A-type Y2O3 (space group P-3m1), -3.6% uniaxial strain along [1-100] by PET-OMat-S (machine-learned potential) → strain-induced change in total energy 4.504 meV per atom, axial stress under uniaxial loading (tensile positive) -3.264 GPa
neptunium tribromide (space group P63/m, hexagonal), +2.4% biaxial strain in the (0001) plane, other dimensions held by r2SCAN-L → maximum site-projected spin moment 3.963 Bohr magnetons, strain-induced change in total energy 4.336 meV per atom, ⟨σ_∥⟩ (tension positive) 1.339 GPa
PdHfAs (space group P-62m, hexagonal) by LDA → DOS near E_F (about ±0.2 eV) 0.581 states/eV per atom
ordered Cs0.5Rb0.5CuS0.5Se0.5 (space group Amm2, orthorhombic) by PET-MAD-S 1.6+D3(BJ) (machine-learned potential) → formation energy from the elements -0.85 eV per atom
ZrAu4S4 (space group I-42m, tetragonal) by PBE0-1/3 → calculated bandgap energy 1.98 eV
ordered Mg0.5Hg0.5S0.75Se0.25 (space group Cmm2, orthorhombic) by PBEsol → hole conductivity effective mass (directional harmonic mean) 0.292 m0, G_H 15.76 GPa, Young's modulus E in the Hill approximation 43.20 GPa, Poisson's ratio (Voigt–Reuss–Hill average) 0.371, longitudinal sound speed in the polycrystalline material 3.828 km s⁻¹
Cu2Co (space group P-3m1, trigonal), +3% biaxial strain in the (0001) plane by LDA → DOS near E_F (about ±0.2 eV) 0.867 states/eV per atom, average Fermi velocity 3.582 10⁵ m/s, degree of spin polarisation around E_F -58.18 %, maximum site-projected spin moment 1.481 Bohr magnetons, MCA energy (positive for easy-axis anisotropy) 0.020 meV per atom, MCA energy density (+ easy axis, − easy plane) 0.274 MJ/m³
FeMoV6 (space group P4/mmm, tetragonal), +2.4% biaxial strain in the (001) plane, other dimensions held by r2SCAN → DOS near E_F (about ±0.2 eV) 1.076 states/eV per atom, ⟨σ_∥⟩ (tension positive) 10.75 GPa
W3MoGe2Si6 (space group Pm), +1% uniaxial strain along [010] by PBEsol → DOS near E_F (about ±0.4 eV) 0.159 states/eV per atom, strain-induced change in total energy 1.781 meV per atom, axial stress under uniaxial loading (tensile positive) 4.285 GPa
YV2Ru3 (space group P4/mmm), at 9 GPa by r2SCAN-L (remark: doubtful: the average over energy may be far from the value at the Fermi level itself, and can even change the other way) → DOS near E_F (about ±0.2 eV) 0.860 states/eV per atom
Ta5Fe (space group P4/mmm) by PBEsol+SOC → calculated bandgap energy 0.00 eV
moganite (silicon dioxide), +1.6% biaxial strain in the (010) plane by HSE06+BSE → binding energy of the lowest Q = 0 exciton 1.161 eV, real part of the complex refractive index at 589 nm with excitonic effects 1.590; vs observed: unstrained SiO2 (quartz, P3121): refractive index 1.553 (at 589.3 nm, 293 K); unstrained SiO2 (α-quartz, P3121): exciton binding energy 0.6 eV (single crystal, approximate, absorption edge minus first exciton peak)
Cu4P3S4 (space group P-1) by HSE06 → calculated bandgap energy 2.00 eV
ordered Ag2Sn0.5Ge0.5SeTe2 (space group Cm, monoclinic) by r2SCAN → formation energy from the elements -0.16 eV per atom
NiPd6Co2 (space group Fmmm, orthorhombic), +1.5% biaxial strain in the (001) plane by EAM (force field) → strain-induced change in total energy 2.947 meV per atom, ⟨σ_∥⟩ (tension positive) 2.193 GPa
VAu2 (space group Cmcm), -4.5% uniaxial strain along [100] by BEEF-vdW → net magnetization 0.00 μB per atom